Computed values

InAl3Te4 [P63mc] was studied in r²SCAN+rVV10, where its vibrational free energy (50 K) equals 29 meV/atom, its vibrational free energy (100 K) equals 23 meV/atom, its vibrational free energy (200 K) equals -1 meV/atom, its vibrational free energy (298 K) equals -36 meV/atom, its vibrational free energy (600 K) equals -185 meV/atom and its vibrational free energy (1000 K) equals -441 meV/atom.
AlVMoO6 [P42nm] was studied in r²SCAN+U, where its highest phonon frequency equals 839 cm-1, its mean phonon frequency equals 415 cm-1, its Debye temperature of the mean phonon frequency equals 796 K, its widest phonon gap equals 17 cm-1, its zero point energy equals 77.1 meV/atom and its isochoric specific heat at 298 K equals 0.593 J/(g K).